Simulation summary

hexagonal Sb2Te by r2SCAN+rVV10 (remark: doubtful) -> density of states within about 0.4 eV of the Fermi energy 0.147 states/eV per atom
ordered PtSe0.25S0.75 (Pm-3m) by GFN1-xTB (tight binding) -> computed band gap 0.00 eV
CrRh5 intermetallic (Cmmm), (010) surface plane, 16.8-Å-thick slab by SevenNet-l3i5 (machine-learned potential) -> E_surf 2.07 J/m^2
monoclinic BaBiO3 (C2/m), W substituting for Bi (site 2 of 2), 1 in 6 by HSE06 -> computed largest spacing between adjacent energy levels near the Fermi level 0.588 eV
TiCr2 intermetallic (Fd-3m), substitutional La on the Ti site, 1/8 substitution by MS1 -> substitutional energy 3.68 eV
La4MnOS6 (P63mc), substitutional N on the O site, 1/4 substitution by r2SCAN+rVV10 (remark: not the ground state) -> net magnetic moment of the simulation cell (spin only) 19 μB, maximum spin magnetic moment on a single atom 4.357 μB
MoCr4 intermetallic (I4/m), neutral Mo vacancy defect, 25-site supercell by r2SCAN (remark: doubtful: the average over energy may be far from the value at the Fermi level itself, and can even change the other way) -> density of states within about 0.4 eV of the Fermi energy 0.746 states/eV per atom
MgPd3Au3 intermetallic (P63/m) by r2SCAN -> density of states within about 0.4 eV of the Fermi energy 0.296 states/eV per atom